Computed values

compound	case	functional	remark	¹¹⁵In quadrupole coupling C_Q (eQV_zz/h) [MHz]
amorphous InGaZnO4 cooled from the melt at 270 K/ps	In atom (bonded to 5 O at 2.04 to 2.26 Å), defect-free, quenched sample 4	HSE06 on r2SCAN geometries	such values missed their lab check, which had only other elements; a learned potential made the glass	-211